First-principles data

When trigonal Ge₃I₈Sn [P3m1, trigonal] is calculated with r2SCAN, the calculated smallest direct gap is 1.865 eV.